| Crystal | Symmetry | Functional | Result |
|---|---|---|---|
| Y₂Nb₄Ga₃C₃ | C2/c, monoclinic | r2SCAN | ⟨q_Bader⟩(Y) 1.65 e; ⟨q_Bader⟩(Nb) 1.27 e; ⟨q_Bader⟩(Ga) -0.90 e; ⟨q_Bader⟩(C) -1.90 e |
| YMg₃Cu₂ | P6₃/mmc, hexagonal | r2SCAN | average atomic basin volume of yttrium from Bader analysis 17.9 Å^3; average atomic basin volume of magnesium from Bader analysis 8.4 Å^3; average atomic basin volume of copper from Bader analysis 36.7 Å^3 |
| Y₂CuAu₃Ga₄ | P4̄m2, tetragonal | r2SCAN | ρλ along the worst axis 15.7 ×10⁻¹⁶ Ω m² |
| K₃La₂BiS₆ | C2/m, monoclinic | r2SCAN+rVV10 shifted to the HSE06 gap | long-wavelength refractive index 2.31; high-frequency dielectric constant 5.34; index of refraction at 589 nm 2.45; long-wavelength refractive-index anisotropy 0.156; refractive-index anisotropy at 589 nm 0.200; Abbe coefficient 12 |